DFT results

| Crystal | Space group | Functional | Volume [Å³ per atom] |
|---|---|---|---|
| Si₂₂BAsO₄₈ | C2 | DFT-r2SCAN | 12.4 |
| Na₁₂Ce₇O₂₁ | P1 | DFT-r2SCAN | 14.4 |
| Hf₅Sb₃ | I4/mcm | DFT-r2SCAN | 21.5 |
| Pb15NiS32 | C2 | DFT-HSE06 | 23.9 |
| Ga₂Cu₃Pd | P-3m1 | DFT-r2SCAN | 13.0 |
| Hf₃AlLaSr₅Ge₂O₁₈ | P3 | DFT-r2SCAN | 12.3 |
| Sc₁₁Bi₁₂AcO₃₆ | P1 | DFT-r2SCAN | 14.0 |
| Al₃CdCu₂PS₅ | P-4 | DFT-r2SCAN | 19.7 |
| CaCu8Cd15In7BS32 | P1 | r2SCANh | 22.8 |
| Ir₅Co₁₉ | P-3m1 | DFT-r2SCAN | 11.9 |
| ordered W₀.₅Mo₀.₅O₃ | Pmn2₁ | r2SCAN+D4 | 12.5 |
| Ir₅FeLa₄ | Pbam | DFT-r2SCAN | 21.7 |
| Bi₈Co₇Zr₈ | F-43m | DFT-r2SCAN | 20.4 |
| LiTlBaMgCrO₁₂P₂ | P-3 | r2SCAN+rVV10 | 12.4 |
| Sn₃Ti₁₆TeO₄₀ | P1 | r2SCANh | 10.8 |
| Si₃P₂S₃ | Fm-3m | DFT-r2SCAN | 28.8 |
| CdV₄C₂ | P-3m1 | DFT-r2SCAN | 12.1 |
| InLiOF₂ | Pnma | r2SCAN+rVV10 | 12.3 |
| MgFeGe2O6 | C2/c | r2SCAN+U | 11.2 |
| Fe₃ZnN₄ | P-43m | DFT-r2SCAN | 10.9 |
| Ta₇Hf₉N₂₄ | C2 | DFT-r2SCAN | 12.2 |
| IrNbSi₂ | Pbam | DFT-r2SCAN | 14.5 |
| Al₄Si₂C₅ | P1 | DFT-r2SCAN | 11.0 |
| CsSi₃P₂ | C2/m | r2SCAN+rVV10 | 24.3 |
| PbCu₂Ir₂Ni₃ | P4/nmm | DFT-r2SCAN | 14.6 |
| Ba5MgSc2Mo2O15 | P63/mmc | DFT-HSE06 | 13.8 |
| ordered Mg₀.₂₅Cd₀.₇₅Te | I-42m | r2SCAN+rVV10 | 34.3 |
| Ti₇Ba₃₁NaPN₃₂ | P1 | r2SCANh | 20.9 |
| Pt₃Ru | R-3m | DFT-r2SCAN | 14.8 |
| Ga₆Sr₄O₁₃ | I-43m | DFT-HSE06 | 17.3 |
| Fe14GaSi | P4/mmm | DFT-r2SCAN | 12.0 |
| Mo₅Ti₁₁N₁₅ | P4mm | DFT-r2SCAN | 9.8 |